Crystal & Case & Functional & Distance from the most positive H to its bonded O atom [Å] & Zero-point energy [kJ mol⁻¹] & Coordination number of cerium \\
\hline
[CeF2(H2O)6]²⁺(aq) & dodecahedral, singlet & B3LYP-D4/C-PCM with no outer waters & 0.972 & 385.8 & 8 \\